We ran HSE06 hybrid DFT on substitutional magnesium on the gallium site complexed with substitutional phosphorus on the nitrogen site in hexagonal GaN (remark: Mg_Ga–P_N(+5) may not be converged; Mg_Ga–P_N can rearrange into a lower defect) and found that its (+5/0) charge transition level above the VBM is 0.65 eV and its (+5/0) charge transition level below the CBM is 2.55 eV.

When the cubic TmBe13 (111) surface (Fm-3c) (top layer 3 Be, then Tm) is calculated with r2SCAN meta-GGA, the vacuum work function is 4.42 eV.

When the cubic BaRu4Sb12 (211) surface (Im-3) (top layer Sb, then BaRu2 and, on the other side, top layer Sb, then Sb and Sb) is calculated with r2SCAN meta-GGA, the avg. surface energy γs is 1.11 J/m2 and the mean tensile surface stress averaged over in-plane directions is 0.3 N/m.

We ran HSE06 hybrid DFT on substitutional fluorine on the oxygen site in hexagonal SrSnSi3O9 (P-6c2) (Wyckoff position 12l (0.09, 0.4, 0.11)) and found that its (+1/−1) charge transition level above the VBM is 4.57 eV and its (+1/−1) charge transition level below the CBM is 1.16 eV.